DFT results

Hg7SeSTe5 (Cm, no. 8) (+1.5% (001) biaxial strain, out-of-plane dimension fixed) was studied in SCAN, where its theoretical band-gap energy equals 0.0 eV. Within PET-MAD-S 1.6 (machine-learned potential), cubic Laves phase HfNi2 is found to have a lowest q = 0 optical phonon frequency ν_opt (minus sign if imaginary) of 96.40 1/cm.